DFT results

We ran r2SCANh on BaPb(BO3)2 (R-3) and found that its computed Eg^dir is 4.00 eV, its calculated density is 5.65 g/cc and its energy relative to competing phases is -3 meV per atom.

We ran r2SCAN+rVV10 on Sr3In2P4 (Pnnm) and found that its computed Eg^dir is 0.98 eV.

In experiments on NaSbO3 (ilmenite, R-3), the band gap is 3.6 eV. When perovskite sodium metaantimonate (Pnma) is calculated with hybrid DFT (HSE06), the computed Eg^dir is 3.02 eV.

We ran hybrid DFT (HSE06) on natroxalate (disodium oxalate) and found that its computed Eg^dir is 5.12 eV.

When ZnAl4As4Se (R3m) is calculated with r2SCAN+rVV10, the computed Eg^dir is 2.15 eV.

When Ca2AsTe (C2/m) is calculated with DFT (r2SCAN), the computed Eg^dir is 0.53 eV.

Experimentally, SrLaAlO4 (tetragonal, I4/mmm) has a density of 5.93 g/cm³. When LSAO (P2_12_12_1) is calculated with hybrid DFT (HSE06), the computed Eg^dir is 5.92 eV, the computed Eg (with SOC) is 5.92 eV, the calculated density is 5.26 g/cc and the energy relative to competing phases is 25 meV per atom.

When MgHfF6 (R-3) is calculated with hybrid DFT (HSE06), the computed Eg^dir is 9.91 eV.

We ran hybrid DFT (HSE06) on ZnIn3AsSe4 (P1) and found that its computed Eg^dir is 1.67 eV.

We ran r2SCANh on Y2HgO4 (Fd-3m) and found that its computed Eg^dir is 2.59 eV, its computed Eg (with SOC) is 2.54 eV, its calculated density is 6.68 g/cc and its energy relative to competing phases is 122 meV per atom.

We ran hybrid DFT (HSE06) on SrLaGaO4 (P212121) and found that its computed Eg^dir is 5.43 eV.

We ran hybrid DFT (HSE06) on AlSiP (P3m1) and found that its computed Eg^dir is 2.66 eV, its calculated density is 2.32 g/cc and its energy relative to competing phases is 56 meV per atom.